crystal & symmetry & functional & calculated bandgap [eV] \\
\hline
TlAlO2 & Ima2, #46 & HSE & 3.71 \\
CsGaCl4 & Pnma & DD-r²SCANH with spin-orbit coupling & 8.45 \\
antiperovskite Ca3SnO & Pm-3m, #221 & GGA-PBE & 0.00 \\
Cu3PS4 & I-42m, #121 & HSE & 2.13 \\